Formula  Symmetry  System  Functional  Mean distance to the closest neighbouring atom [Å]  Separation of the film's two opposite outermost atomic planes [Å]  Minimum atomic pair distance r_min [Å]
Y6GaTe5  C2/m  (010) surface, 12.8 Å film  DFT-r2SCAN  2.928  11.20  2.748
Ge1 Pt1 S1(010) surface  Pca21, orthorhombic  11.8 Å film  DFT-r2SCAN  2.323  9.405  2.285